Simulation summary

amorphous HfO2 surface with an OH density of 6.7 nm⁻², reaction Ru(tmm)(CO)3 → Ru(tmm)(CO)2* + CO (Ru(tmm)(CO)3 = tricarbonyl(trimethylenemethane)ruthenium), 1.19 nm² cell
functional: ωB97M-V//r²SCAN+rVV10
remark: not checked against measurements; one patch of a glass that a learned potential made
reaction energy before product desorption, relative to the separated reactants: 0.09 eV
ΔE_rxn (separated reactants → separated products): 0.45 eV
desorption energy of the gaseous by-product: 0.36 eV

clean Si(001)-2×1, strained by +3.0% in its plane, with its top layer of Sb, reaction 2 Sb (top layer) → Sb2(g) + a dimer vacancy (desorption of a group V dimer) at the two atoms of one dimer (bare Sb and bare Sb), 2.51 nm² cell
functional: RPBE//r²SCAN+rVV10
remark: not checked against measurements; for the first to leave a perfect terrace
ΔE_rxn (separated products): 4.23 eV

decomposition step of surface-bound cyclic C(CH2CH3)CH2CH2CH2CH to cyclic C(CH2CH3)CH2CH2CHCH plus adsorbed H on Al/Ni-terminated NiAl(110)
functional: rev-vdW-DF2
remark: not checked against measurements
reaction energy with each species adsorbed separately: 0.54 eV

the reaction Ru(EtCp)* + H* → Ru* + EtCpH* on Ru(10-15), EtCpH: 1-ethylcyclopentadiene
functional: r²SCAN+rVV10//rev-vdW-DF2
remark: this method puts whole depositions too far uphill
reaction energy with each species adsorbed separately: 0.91 eV

amorphous SiO2 surface with an OH density of 4.1 nm⁻², reaction [C2F3O2]* + Hf(NMe2)4 → NMe2* + [C2F3O2]Hf(NMe2)3 (Hf(NMe2)4 = tetrakis(dimethylamido)hafnium) at a full inhibitor layer of CF3COOH (bound by CF3COOH + OH* → C2O2F3* + H2O; 3.4 per nm²), less one molecule per cell,, 1.45 nm² cell
functional: HSE06-D3(BJ)//r²SCAN+rVV10
remark: not checked against measurements; one patch of a glass that a learned potential made; the slab has a lower form
reaction energy before product desorption, relative to the separated reactants: -1.03 eV

the reaction PF* → F* + P* on Rh(211)
functional: optB88-vdW//rev-vdW-DF2
remark: not checked against measurements
reaction energy with each species adsorbed separately: -0.05 eV

amorphous TiO2 with 4.1 OH per nm², reaction O-H* + Ru(EtCp)2 → O-Ru(EtCp)* + EtCpH (Ru(EtCp)2 = bis(ethylcyclopentadienyl)ruthenium) at a full inhibitor layer of butanethiol (bound by BuSH + OH* → C4H9S* + H2O; 2.7 per nm²), 1.46 nm² cell
functional: HSE06-D3(BJ)//r²SCAN+rVV10
remark: not checked against measurements; one patch of a glass that a learned potential made
reaction energy before product desorption, relative to the separated reactants: 0.79 eV

the reaction SiH2OC(CF3)(CHC(CF3)(O))* → SiHOC(CF3)(CHC(CF3)(O))* + H* on Cu(111)
functional: optB88-vdW//rev-vdW-DF2
remark: not checked against measurements
reaction energy with each species adsorbed separately: 0.22 eV

amorphous Si3N4 with 4.3 NH2 and 4.3 NH per nm², reaction [C2H3O2]* + Hf(OtBu)4 → OtBu* + [C2H3O2]Hf(OtBu)3 (Hf(OtBu)4 = tetrakis(tert-butoxo)hafnium) at a full inhibitor layer of acetic acid (bound by AcOH + NH2* → C2H3O2* + NH3; 4.3 per nm²), less one molecule per cell,, 1.16 nm² cell
functional: optB88-vdW//r²SCAN+rVV10
remark: not checked against measurements; its edge-sharing tetrahedra may be unusually reactive; one patch of a glass that a learned potential made; the slab has a lower form
reaction energy before product desorption, relative to the separated reactants: -1.24 eV
ΔE_rxn (separated reactants → separated products): -0.47 eV

hydrogenated amorphous silicon carbonitride (SiCN:H) with 39% H (modelled as Si36N22C28H54), reaction Si-C + H2O → Si-OH + H-C of one molecule with one Si-C bond, mean over 3 typical bonds
functional: r²SCAN on r²SCAN+rVV10 geometries
remark: the same calculation in r2SCAN+rVV10 missed its lab check on reaction energies; the glass is a bond-switching model
ΔrE relative to the infinitely separated molecule and glass, negative if exoergic: 0.73 eV

*RhI3 → *RhI2 + *I on the Al/Rh-terminated RhAl(110) facet
functional: optB88-vdW//rev-vdW-DF2
remark: this method puts whole depositions too far uphill
reaction energy with each species adsorbed separately: -0.22 eV

Si0.5Ge0.5(100)(2×1) at 1 ML H coverage (one H on each dimer atom), reaction Si-H* + BCl3 → Si-Cl* + BHCl2, 1.22 nm² cell
functional: HSE06-D3(BJ)//r²SCAN+rVV10
remark: not checked against measurements; one random arrangement of the alloy
reaction energy before product desorption, relative to the separated reactants: -0.52 eV
ΔE_rxn (separated reactants → separated products): -0.29 eV
desorption energy of the gaseous by-product: 0.23 eV

the reaction AlFI* → AlF* + I* on Al-terminated γ-TiAl(110)
functional: rev-vdW-DF2
remark: this method puts whole depositions too far uphill
reaction energy with each species adsorbed separately: 0.27 eV

cleavage of hydrogen from surface-bound CH3, with CH2 and H both staying adsorbed, on C54-TiSi2(111) terminated by silicon
functional: rev-vdW-DF2
remark: not checked against measurements
reaction energy with each species adsorbed separately: 0.33 eV

AlN(0001), with NH2 on three in four of the top Al atoms and NH3 on the rest, reaction N-H* + MoOF4 → N-MoF4(OH)*, 1.00 nm² cell
functional: HSE06-D3(BJ)//r²SCAN+rVV10
remark: not checked against measurements; other bonds change too; the polar slab has an unscreened field
reaction energy from the separated reactants to the adsorbed products, with the surface annealed: -1.32 eV

clean InAs(110), reaction Be (adatom) + In (top layer) → Be (top layer) + In (adatom) (an adatom's exchange into the top layer), 1.57 nm² cell
functional: r²SCAN+rVV10
remark: not checked against measurements
reaction energy: -1.41 eV

CH3CO* → CH2CO* + H* on the Si-terminated CoSi2(111) surface
functional: r²SCAN+rVV10//rev-vdW-DF2
remark: not checked against measurements
reaction energy with each species adsorbed separately: 0.04 eV

clean molybdenum (110) surface, reaction MoCl5 → MoCl4* + Cl* at a full inhibitor layer of acetone (bound by acetone → C3H5O* + ½ H2; 4.6 per nm²), less one molecule per cell,, 1.54 nm² cell
functional: rev-vdW-DF2//r²SCAN+rVV10
remark: not checked against measurements; other bonds change too; the inhibitors move aside, over an unknown barrier
reaction energy before product desorption, relative to the separated reactants: -3.73 eV

borophosphosilicate glass (BPSG) with 3 B and 2 P atoms per 14 Si atoms (Si28B6P4O75 cell), reaction Si-O + H2O → Si-OH + H-O of one molecule with one Si-O bond, at one 1.62 Å bond picked for a low transition state, with the attacked Si bonded to 4 O, and the leaving O to 2 Si at an angle of 133° to the bond
functional: PBE0-D3(BJ) on r²SCAN+rVV10 geometries
remark: the same calculation in r2SCAN+rVV10 missed its lab check on reaction energies; the glass is a bond-switching model
ΔrE relative to the infinitely separated molecule and glass, negative if exoergic: -0.47 eV

porous organosilicate glass (SiCOH) with two methyl groups to three Si (modelled as Si27C18O45H54), reaction Si-O + HF → Si-F + H-O of one molecule with one Si-O bond, at one 1.64 Å bond picked for a low transition state, with the attacked Si bonded to 3 O and 1 C, and the leaving O to 2 Si at an angle of 128° to the bond
functional: r²SCAN+rVV10
remark: this method missed its lab check on reaction energies; the glass is a bond-switching model
ΔrE relative to the infinitely separated molecule and glass, negative if exoergic: -0.67 eV

the reaction CH3C* → CH2C* + H* on Si-terminated IrSi(011) (axes b < a < c)
functional: r²SCAN+rVV10//rev-vdW-DF2
remark: not checked against measurements
reaction energy with each species adsorbed separately: -0.14 eV

(111) surface of silicon with one Cl atop every top-layer Si atom, etch step H(g) → H (on the site's own Si), with the surface's Si-Si (the named bond) parted (the first reaction of H• near the Si-Si back bond of (*Si)2SiCl2; once the site has reacted with 1 Cl2), 1.15 nm² cell
functional: r²SCAN+rVV10
remark: not checked against measurements; an adsorbed atom starts beneath the surface; includes the strain of a crowded layer; its electronic state is in doubt; the path was followed in a higher electronic state
ΔE from the separated reactants to the product: -2.51 eV

CHOH_ad → COH_ad + H_ad on PtSi (011) (Si-terminated, axes b < a < c)
functional: rev-vdW-DF2
remark: not checked against measurements; the surface itself rearranges
reaction energy with each species adsorbed separately: 0.38 eV

SiHI3* → SiHI2* + I* on the Si-terminated Mo3Si(110) surface
functional: r²SCAN+rVV10//rev-vdW-DF2
remark: not checked against measurements
reaction energy with each species adsorbed separately: -0.44 eV

Cl-covered Au(111) (0.9 Cl atoms per nm² on the terrace), etch step *AuCl + *Cl → AuCl2(g) (the Au is an adatom, and takes Cl from the terrace), 1.16 nm² cell
functional: r²SCAN+rVV10
remark: not checked against measurements
reaction energy with the products still adsorbed: -0.42 eV

hydroxylated wurtzite ZnO(0001), with 5.6 bridging OH per nm², reaction O-H* + O-ZnEt* → (O)2Zn* + C2H6 (later ligand exchange; following O-H* + ZnEt2 → O-ZnEt* + C2H6; the grafted Zn is bonded to one O and one OH of the surface), 1.08 nm² cell
functional: HSE06-D3(BJ)//r²SCAN+rVV10
remark: not checked against measurements; may be largely strain; the polar slab has an unscreened field
ΔE_rxn (separated products): 1.08 eV
ΔEr to the adsorbed product state, prior to desorption: 0.83 eV
desorption energy of the gaseous product: 0.25 eV

Br-covered Nb(110) (3.3 Br atoms per nm² on the terrace), etch step *NbBr + *Br → NbBr2(g) (the Nb is an adatom, and takes Br from the terrace), 1.23 nm² cell
functional: r²SCAN+rVV10
remark: not checked against measurements
reaction energy with the products still adsorbed: -0.13 eV

H–O bond scission of OH* to H* + O* over Pt(111)
functional: r²SCAN+rVV10//rev-vdW-DF2
remark: not checked against measurements
reaction energy with each species adsorbed separately: -0.15 eV

CHCHCHC(a) → CHCHC(a) + CH(a) on the (110) face of CsCl-prototype RuSi terminated by both Ru and Si
functional: RPBE//rev-vdW-DF2
remark: not checked against measurements
reaction energy with each species adsorbed separately: 0.34 eV

amorphous WO3 with an OH density of 4.1 nm⁻², as a model of native W oxide, reaction O-H* + Ru(acac)2(CO)2 → O-Ru(acac)(CO)2* + Hacac (Ru(acac)2(CO)2 = bis(acetylacetonato)dicarbonylruthenium), 1.46 nm² cell
functional: rev-vdW-DF2//r²SCAN+rVV10
remark: not checked against measurements; one patch of a glass that a learned potential made
reaction energy before product desorption, relative to the separated reactants: -0.66 eV
ΔE_rxn (separated reactants → separated products): 0.05 eV
desorption energy of the gaseous by-product: 0.71 eV

adsorbate-free W(110), reaction MoO2Cl2 → MoOCl2* + O* (dissociative adsorption), 1.13 nm² cell
functional: RPBE//r²SCAN+rVV10
remark: not checked against measurements
ΔE_rxn from the separated reactants to the product: -2.90 eV

amorphous Al2O3 with 7.2 OH per nm², reaction [C2H5O]* + Mo(NtBu)2(NMe2)2 → NMe2* + [C2H5O]Mo(NtBu)2(NMe2) (Mo(NtBu)2(NMe2)2 = bis(tert-butylimido)bis(dimethylamido)molybdenum) at a full inhibitor layer of ethanol (bound by EtOH + OH* → C2H5O* + H2O; 5.4 per nm²), less one molecule per cell,, 1.11 nm² cell
functional: ωB97M-V//r²SCAN+rVV10
remark: not checked against measurements; in the adsorbed product the ligand only bridges to the surface; one patch of a glass that a learned potential made; the slab has a lower form
reaction energy before product desorption, relative to the separated reactants: 0.00 eV